First-principles data

A surface Hf atom (bonded to 8 O; 2.1 Å below the adsorbate-free surface's top heavy atom) beside reacted F2 (split into 2 × F (on Hf)) on (-111) face of monoclinic-phase HfO2 hydroxylated to 2.3 terminal and 2.3 bridging OH nm⁻² with 2.3 coadsorbed H2O nm⁻² (0.76 nm⁻² coverage) was studied in r2SCAN ΔSCF on r2SCAN+rVV10 geometries (remark: its lab check passed, but had no case like this; other products may be lower; less sure for a transition metal in a compound), where its Hf 4f7/2 core-level shift with respect to the substrate line equals 0.18 eV, its initial-state contribution to the Hf 4f7/2 core-level shift relative to the substrate peak equals 0.09 eV and its ΔBE_final(Hf 4f7/2) vs. substrate peak equals 0.09 eV.